Simulation summary

Formula; System; Theory; Remark; Wiberg bond index (WBI) for the Ga-P bond to the departing group; Intrinsic atomic orbital partial charge on the central gallium atom [e]; IAO charge q(P) of the leaving atom [e]
second transition state in the aqueous cleavage of the Ga-P bond of Ga(OH)2(H2O)-PH2 (a cluster model of GaP) by acid hydrolysis with H3O⁺; "2 further explicit waters, etchant at 1 mol/L, hydrolysis; at this point: Ga-P breaks"; ωB97M-V/SMD//B3LYP-D4; the vibrations don't confirm a saddle; 0.17; 1.36; 0.10